formula	system	method	remark	isotropic component of the ⁹¹Zr hyperfine tensor [MHz]
baddeleyite (zirconia)	carbon dopant on an oxygen site, charge +3, spin 1/2, on the O site with 3 Zr at a mean 2.09 Å, about C1 symmetry, nucleus: Zr with 7 O at 2.09 to 2.23 Å, 2.92 Å from the atom with the most spin	HSE06	the isotropic part is numerically unsure by about 3 MHz; the isotropic part lacks core polarization	-8.17